Simulation summary

Task: estimate the LDA result for AlInO3 (R3c).
Answer: formation enthalpy -2.56 eV atom⁻¹

Q: What does PET-OMat-S (machine-learned potential) give for Hf4Nb3 (Imm2)?
A: The formation enthalpy is 0.17 eV atom⁻¹.

Task: estimate the PBE result for Ge2Sb2SeTe4 (Cm) (remark: doubtful: it includes the strain energy of another functional's geometry).
Answer: formation enthalpy -0.07 eV atom⁻¹

Q: What does rev-vdW-DF2 give for ZrSi5N8 (Pm) (remark: doubtful: it includes the strain energy of another functional's geometry)?
A: The formation enthalpy is -1.15 eV atom⁻¹.

Task: estimate the PBEsol result for LaLuSc2O6 (P4/mmm).
Answer: formation enthalpy -3.23 eV atom⁻¹

Task: estimate the PBE result for Cs2Se (Pnma) (started as Pnma) (remark: doubtful: it includes the strain energy of another functional's geometry).
Answer: formation enthalpy -1.05 eV atom⁻¹

Q: What does r²SCAN+rVV10 give for BaBi2HfO6 (R32) (remark: doubtful: it includes the strain energy of another functional's geometry)?
A: The formation enthalpy is -2.19 eV atom⁻¹.

Task: estimate the PET-OMat-S+D3(BJ) (machine-learned potential) result for ScSb3Se2Te4 (Pm).
Answer: formation enthalpy -0.48 eV atom⁻¹

Task: estimate the PBEsol result for Zr2V3W4Mo (Cmm2).
Answer: formation enthalpy 0.04 eV atom⁻¹

Q: What does PBEsol give for InSr2NbO6 (P4/mmm)?
A: The formation enthalpy is -2.64 eV atom⁻¹.

Q: What does PBEsol give for AlWCo6 (P-6m2)?
A: The formation enthalpy is -0.13 eV atom⁻¹.

Q: What does rVV10 give for ScYAl2N4 (P-42m) (remark: doubtful: it includes the strain energy of another functional's geometry)?
A: The formation enthalpy is -1.39 eV atom⁻¹.